## MoSi2 (I4/mmm), free-standing 1.13 nm thick (110) film, 5 atomic layers, with 5.6 N atoms/nm² adsorbed in an ordered layer on the top face
r²SCAN results
remark: not checked against measurements
[E(slab + n N) − E(slab) − (n/2) E(N2)]/n without ZPE: -0.63 eV